When a (100) slab of PdRh2 (I4/mmm, #139) (6.7 Å slab) is calculated with r2SCAN+SOC, the calculated band gap is 0.00 eV. We ran r²SCAN on a neutral P vacancy (V_P) in GaZr4PN2 (P-6m2, #187) (32-atom supercell, elemental reference states) and found that its formation energy is 3.18 eV. We ran r2SCAN+rVV10 on a neutral Sr vacancy (V_Sr) in RhPdSrGe2 (I-4m2, #119) (calculated in a cell of 25 atoms) and found that its density of states within about 0.4 eV of the Fermi level is 0.544 states/eV per atom. When a (100) slab of NiIr4 (I4/m, #87) (14.9 Å slab) is calculated with vdW-DF3-opt2 (remark: doubtful: it includes the strain energy of another functional's geometry), the surface energy is 3.55 J/m2. When In replacing Si (In_Si) (next to 1 Ge and 3 Si) in Si2GeSn (P2/m, #10) (site fraction 1/16) is calculated with WC (remark: doubtful: it includes the strain energy of another functional's geometry), the substitution energy is -0.13 eV. When the (10-10) surface of YCuIn (P-62m) (6.4 Å film) is calculated with HISS, the work function is 3.25 eV. We ran MACE-MPA-0 (machine-learned potential) on Ni2Pd5Co3 (P3m1, #156) and found that its elastic constant C44 is 52.26 GPa and its Poisson's ratio (Hill average) is 0.329. When Nb substituting for Ge in stannite Cu2ZnGeS4 (I-42m) (1 in 5) is calculated with DD-r2SCANH, the calculated widest gap near the Fermi level is 1.470 eV, the calculated gap between filled and empty levels is 1.470 eV, the net spin moment of the cell is 1 μB and the largest spin moment on one atom is 0.657 μB. In experiments on undoped Cu2ZnGeS4 (stannite, I-42m), the band gap is 2.25 eV (300 K, direct). When Mg5Au4Ge (P4/mmm) is calculated with GGA-PBEsol, the lowest optical phonon at the zone centre (negative if imaginary) is 35.01 cm⁻¹. When PtRuTa2 (I4/mmm, #139) is calculated with HISS+SOC, the density of states within about 0.2 eV of the Fermi level is 0.518 states/eV per atom and the mean Fermi velocity is 6.627 10⁵ m/s. We ran WC on a neutral Ru vacancy (V_Ru) in Ga3Ru2La (P6/mmm, #191) (36-atom supercell, elemental reference states) (remark: doubtful: it includes the strain energy of another functional's geometry) and found that its formation energy is 0.61 eV. When a (0001) slab of Ni3Nb (P63/mmc, #194) (4.3 Å slab) is calculated with HSE, the calculated band gap is 0.00 eV. When Mg6Ca3Sb2PAs3 (P31m, #157) is calculated with HSE, the volume is 24.7 Å³/atom. When SnIr2 (Pnma, #62) is calculated with HSE, the density of states within about 0.4 eV of the Fermi level is 0.339 states/eV per atom. We ran r²SCAN on GaAgSr2 (P21/m, #11) and found that its lattice constant a is 6.082 Å, its lattice constant b is 4.756 Å and its lattice constant c is 9.046 Å. We ran r²SCAN on Ca substituting for Lu in Lu2Ti2O7 (C2/m) (1 in 6) and found that its lattice constant a is 6.599 Å, its lattice constant b is 9.270 Å, its lattice constant c is 5.239 Å, its mean distance from the doped site to its 6 nearest neighbours is 2.332 Å and its change in volume per atom is 0.925 %.